Simulation summary

formula & space group & system & functional & remark & surface energy [J/m²] \\
\hline
X2 phase Y2SiO5 (31-2) surface & - & - & r²SCAN & - & 1.3 \\
triclinic PtNi7Si8 (011) surface & P-1, triclinic & NM calculation & r²SCAN & - & 1.8 \\
tetragonal ReCsO4 (112) surface & I41/amd, tetragonal & - & r²SCAN & - & 0.1 \\
HfTi3Si2 & Fmm2 & (111) surface & r²SCAN & - & 2.2 \\
orthorhombic LaP3O9 (011) surface & C2221, orthorhombic & - & r²SCAN+rVV10 & - & 0.8 \\
hexagonal WCdN2 (10-15) surface & P63mc, hexagonal & - & r²SCAN+rVV10 & - & 1.6 \\
orthorhombic Tl5Mg7 (112) surface & Cmmm, orthorhombic & - & r²SCAN & - & 0.5 \\
trigonal NiGeTeO6 (0001) surface & P312, trigonal & - & r²SCAN & - & 0.8 \\
monoclinic RuIn31Te16Se32 (11-1) surface & Cm, monoclinic & - & r²SCAN+rVV10 & - & 0.4 \\
tetragonal BiIn2As (101) surface & I-42d, tetragonal & - & r²SCAN+rVV10 & - & 0.6 \\
tetragonal GaPdZr4 (332) surface & P4/mcc, tetragonal & - & r²SCAN & - & 1.8 \\
monoclinic Pd2P2O7 (100) surface & C2/c, monoclinic & - & r²SCAN & may be polar & 1.4 \\
orthorhombic SnCdLi2Se4 (310) surface & Pna21, orthorhombic & - & r²SCAN+rVV10 & - & 0.4 \\
orthorhombic Cr2VC2 (131) surface & Cmcm, orthorhombic & NM calculation & r²SCAN+rVV10 & - & 2.8 \\
L12 SnPd3 (111) surface & - & - & r²SCAN+rVV10 & - & 1.6 \\
ScHfSi2 & Amm2 & (110) surface & r²SCAN & - & 1.5 \\
GaSiO3 & P-31m & (10-11) surface & r²SCAN & - & 1.2 \\
MgHg4Te5 & Cmc21 & (310) surface & r²SCAN+rVV10 & - & 0.2 \\
hexagonal V2Ti3Si3 (11-22) surface & P63/mcm, hexagonal & - & r²SCAN & - & 2.4 \\
orthorhombic Lu2BaTe4 (001) surface & Pnma, orthorhombic & - & r²SCAN+rVV10 & - & 0.7 \\
rhombohedral InPF6 (01-12) surface & R-3m, rhombohedral & - & r²SCAN & - & 0.1 \\
CsTe2O6 & R-3m & (0001) surface & r²SCAN & - & 0.7 \\
Mn5Co3 & Cmmm & (100) surface & r²SCAN & - & 2.3 \\
orthorhombic Pt3Ta2S8 (100) surface & Pbam, orthorhombic & - & r²SCAN+rVV10 & - & 0.4 \\
tetragonal Zr4O5N2 (211) surface & I4cm, tetragonal & - & r²SCAN & - & 1.7 \\
Zr2C & P-3m1 & (0001) surface & r²SCAN & - & 1.4 \\
trigonal Ir3ZrMg2 (11-22) surface & P-3m1, trigonal & - & r²SCAN & - & 2.3 \\
cubic PtTi6Sb (211) surface & Pm-3, cubic & - & r²SCAN & - & 1.9 \\
triclinic NbCa7Si2N9 (101) surface & P-1, triclinic & - & r²SCAN & may be polar & 1.2 \\
monoclinic NiV23Sc4Ge24 (11-1) surface & C2, monoclinic & - & r²SCAN & - & 1.9 \\
monoclinic NbMnLaCaO6 (001) surface & Pc, monoclinic & - & r²SCAN & - & 1.2 \\
orthorhombic Al4Ag4Sc3 (110) surface & Immm, orthorhombic & - & LDA & - & 1.5 \\